Calculated properties

Task: estimate the transition-state theory on rev-vdW-DF2//r²SCAN+rVV10 result for the etch step (*Si)SiBr3 → *SiBr + SiBr2(g) (SiBr2 leaving; once the site has reacted with 2 HBr) on Si(100)-(2×1), with one Br on each dimer atom (1.18 nm² cell) (remark: r2SCAN+rVV10 missed its lab check on barriers; includes the strain of a crowded layer).
Answer: log10 of the rate constant for crossing the barrier (in s⁻¹) at 25 °C -3.2, log10 of the rate constant for crossing the barrier (in s⁻¹) at 250 °C 4.0 and log10 of the rate constant for crossing the barrier (in s⁻¹) at 600 °C 7.8

Task: estimate the transition-state theory on RPBE//r²SCAN+rVV10 result for the reaction H* + H* → H2(g) (recombinative desorption) at the two atoms of one dimer (Ge-H and Ge-H) on H-covered Si(001)-2×1, with its top three layers of Ge (2.36 nm² supercell) (remark: r2SCAN+rVV10 missed its lab check on barriers; a higher saddle may lie on the way; other bonds change too; the surface rearranged as it relaxed).
Answer: log10 of the rate constant in s⁻¹ at 400 °C -0.8, log10 of the rate constant in s⁻¹ at 600 °C 2.6, log10 of the rate constant in s⁻¹ at 800 °C 4.7 and log10 of the rate constant in s⁻¹ at 1000 °C 6.1

Q: What does transition-state theory on rev-vdW-DF2//r²SCAN+rVV10 give for the reaction O-H* + Si2H6 → O-SiH3* + SiH4 (first ligand exchange) on SiO2(101) surface (α-cristobalite) bearing 4.9 OH/nm² as single silanols (1.63 nm² supercell) (remark: r2SCAN+rVV10 missed its lab check on barriers; a lower path may exist)?
A: The log10[k(300 °C)/s⁻¹], starting from the adsorbed state is -2.8 and the log10[k(400 °C)/s⁻¹], starting from the adsorbed state is -0.7.